Simulation summary

tetragonal Pb2Hg2ZnS5 [No. 119] by MACE-MPA-0 (machine-learned potential) → volume per atom 29 Å³/atom
LaZnAl2Ge [Fmm2] by DFT (PBEsol) → electronic DOS in a window of about ±0.4 eV centered on the Fermi energy 0.456 states/eV per atom, max. Γ phonon freq. (computed cell) 311.1 cm-1
Hf8Fe3Ni [P422] by HSE06 hybrid DFT → formation energy 0.1 eV per atom
monoclinic ordered In0.2Al0.8Sb [No. 8] by PBEsol+D3(BJ) → volume per atom 29 Å³/atom